{"formula": "Ti2Ta3Ru", "sg": "P63/mmc", "xc": "r2SCAN", "ρλ along the worst axis [×10⁻¹⁶ Ω m²]": 46.8}
{"formula": "Zr4Ni2Ga5", "sg": "P2/m", "xc": "r2SCAN", "ρλ along the worst axis [×10⁻¹⁶ Ω m²]": 29.0}